Er3NiRhSi4 (P-6), (30-32) surface, no spin by r²SCAN+rVV10 => surface energy 1.73 J/m2